Simulation summary

- Co6FeTi (P4/mmm, no. 123): r2SCAN absorption cross section per unit volume of a small sphere in water from 400 to 700 nm 11 μm²/μm³, absorption cross section per unit volume of a small sphere in water from 700 to 1350 nm 3.7 μm²/μm³
- Rh2BaSb (R-3m, no. 166): r²SCAN+rVV10 absorption cross section per unit volume of a small sphere in water from 400 to 700 nm 18 μm²/μm³, absorption cross section per unit volume of a small sphere in water from 700 to 1350 nm 5.3 μm²/μm³
- GaCu4Ni (C2/m, no. 12): r2SCAN absorption cross section per unit volume of a small sphere in water from 400 to 700 nm 21 μm²/μm³, absorption cross section per unit volume of a small sphere in water from 700 to 1350 nm 4.1 μm²/μm³
- ZnAuRhMg (F-43m, no. 216): r2SCAN absorption cross section per unit volume of a small sphere in water from 400 to 700 nm 23 μm²/μm³, absorption cross section per unit volume of a small sphere in water from 700 to 1350 nm 6.3 μm²/μm³
- Pd2BaH4 (I41/a, no. 88): r2SCAN absorption cross section per unit volume of a small sphere in water from 400 to 700 nm 28 μm²/μm³, absorption cross section per unit volume of a small sphere in water from 700 to 1350 nm 11 μm²/μm³
- Ga4Pt2Sr3 (C2/m, no. 12): r2SCAN absorption cross section per unit volume of a small sphere in water from 400 to 700 nm 22 μm²/μm³, absorption cross section per unit volume of a small sphere in water from 700 to 1350 nm 6.3 μm²/μm³
- Cu2InTe3 (Imm2): r²SCAN+rVV10 absorption cross section per unit volume of a small sphere in water from 400 to 700 nm 9.3 μm²/μm³, absorption cross section per unit volume of a small sphere in water from 700 to 1350 nm 16 μm²/μm³
- LaCuP2 (P4/nmm): r2SCAN absorption cross section per unit volume of a small sphere in water from 400 to 700 nm 13 μm²/μm³, absorption cross section per unit volume of a small sphere in water from 700 to 1350 nm 8.5 μm²/μm³
- RhMg2Ge2 (P4/mbm, no. 127): r2SCAN absorption cross section per unit volume of a small sphere in water from 400 to 700 nm 11 μm²/μm³, absorption cross section per unit volume of a small sphere in water from 700 to 1350 nm 4.8 μm²/μm³
- IrYGe2 (Immm, no. 71): r2SCAN absorption cross section per unit volume of a small sphere in water from 400 to 700 nm 12 μm²/μm³, absorption cross section per unit volume of a small sphere in water from 700 to 1350 nm 7.4 μm²/μm³
- Sc3ZrZn2 (P4/mmm): r2SCAN absorption cross section per unit volume of a small sphere in water from 400 to 700 nm 18 μm²/μm³, absorption cross section per unit volume of a small sphere in water from 700 to 1350 nm 7.4 μm²/μm³
- Sn4Cu4YLa (P4mm, no. 99): r2SCAN absorption cross section per unit volume of a small sphere in water from 400 to 700 nm 15 μm²/μm³, absorption cross section per unit volume of a small sphere in water from 700 to 1350 nm 6.7 μm²/μm³
- LaRuIrGe2 (I-4m2): r2SCAN absorption cross section per unit volume of a small sphere in water from 400 to 700 nm 14 μm²/μm³, absorption cross section per unit volume of a small sphere in water from 700 to 1350 nm 7.4 μm²/μm³
- In3Ga7 (C2/m): r2SCAN absorption cross section per unit volume of a small sphere in water from 400 to 700 nm 3.6 μm²/μm³, absorption cross section per unit volume of a small sphere in water from 700 to 1350 nm 0.93 μm²/μm³
- AuY3Ge3 (C2/m, no. 12): r2SCAN absorption cross section per unit volume of a small sphere in water from 400 to 700 nm 13 μm²/μm³, absorption cross section per unit volume of a small sphere in water from 700 to 1350 nm 6.6 μm²/μm³
- Pd2ScSi3 (C2/m, no. 12): r2SCAN absorption cross section per unit volume of a small sphere in water from 400 to 700 nm 15 μm²/μm³, absorption cross section per unit volume of a small sphere in water from 700 to 1350 nm 7.0 μm²/μm³
- Bi2IrCa (P4/nmm, no. 129): r²SCAN+rVV10 absorption cross section per unit volume of a small sphere in water from 400 to 700 nm 22 μm²/μm³, absorption cross section per unit volume of a small sphere in water from 700 to 1350 nm 5.4 μm²/μm³
- Al2Ir2Ca (P4/mbm, no. 127): r2SCAN absorption cross section per unit volume of a small sphere in water from 400 to 700 nm 17 μm²/μm³, absorption cross section per unit volume of a small sphere in water from 700 to 1350 nm 7.5 μm²/μm³
- PdLa2Ge (P21/m, no. 11): r2SCAN absorption cross section per unit volume of a small sphere in water from 400 to 700 nm 18 μm²/μm³, absorption cross section per unit volume of a small sphere in water from 700 to 1350 nm 5.8 μm²/μm³
- Al3Ir2Hf (Pmc21, no. 26): r2SCAN absorption cross section per unit volume of a small sphere in water from 400 to 700 nm 11 μm²/μm³, absorption cross section per unit volume of a small sphere in water from 700 to 1350 nm 5.2 μm²/μm³
- ZnNiSc (Cmcm, no. 63): r2SCAN absorption cross section per unit volume of a small sphere in water from 400 to 700 nm 19 μm²/μm³, absorption cross section per unit volume of a small sphere in water from 700 to 1350 nm 6.1 μm²/μm³
- TaPd4Au3 (C2/m): r2SCAN absorption cross section per unit volume of a small sphere in water from 400 to 700 nm 10 μm²/μm³, absorption cross section per unit volume of a small sphere in water from 700 to 1350 nm 4.3 μm²/μm³
- CeMgGa (P-62m): r2SCAN absorption cross section per unit volume of a small sphere in water from 400 to 700 nm 17 μm²/μm³, absorption cross section per unit volume of a small sphere in water from 700 to 1350 nm 3.4 μm²/μm³
- Ru2Ho3Ge3 (Cmcm, no. 63): r2SCAN absorption cross section per unit volume of a small sphere in water from 400 to 700 nm 14 μm²/μm³, absorption cross section per unit volume of a small sphere in water from 700 to 1350 nm 5.3 μm²/μm³
- NbSc5N6 (C2/m, no. 12): r2SCAN absorption cross section per unit volume of a small sphere in water from 400 to 700 nm 12 μm²/μm³, absorption cross section per unit volume of a small sphere in water from 700 to 1350 nm 27 μm²/μm³
- SrAl3 (P63/mmc): r2SCAN absorption cross section per unit volume of a small sphere in water from 400 to 700 nm 14 μm²/μm³, absorption cross section per unit volume of a small sphere in water from 700 to 1350 nm 6.6 μm²/μm³
- IrRh5Sc6 (Cmmm, no. 65): r2SCAN absorption cross section per unit volume of a small sphere in water from 400 to 700 nm 23 μm²/μm³, absorption cross section per unit volume of a small sphere in water from 700 to 1350 nm 5.1 μm²/μm³
- Ga2CoLa5 (Pbam, no. 55): r2SCAN absorption cross section per unit volume of a small sphere in water from 400 to 700 nm 16 μm²/μm³, absorption cross section per unit volume of a small sphere in water from 700 to 1350 nm 4.9 μm²/μm³
- V6PtAu (Pm-3): r2SCAN absorption cross section per unit volume of a small sphere in water from 400 to 700 nm 11 μm²/μm³, absorption cross section per unit volume of a small sphere in water from 700 to 1350 nm 2.8 μm²/μm³
- Sc3BC3 (Cmcm): r2SCAN absorption cross section per unit volume of a small sphere in water from 400 to 700 nm 12 μm²/μm³, absorption cross section per unit volume of a small sphere in water from 700 to 1350 nm 4.6 μm²/μm³
- RuV2Ti2 (I4/mmm, no. 139): r2SCAN absorption cross section per unit volume of a small sphere in water from 400 to 700 nm 9.7 μm²/μm³, absorption cross section per unit volume of a small sphere in water from 700 to 1350 nm 4.5 μm²/μm³
- MnFr3H6 (Fm-3m, no. 225): r2SCAN absorption cross section per unit volume of a small sphere in water from 400 to 700 nm 2.8 μm²/μm³, absorption cross section per unit volume of a small sphere in water from 700 to 1350 nm 14 μm²/μm³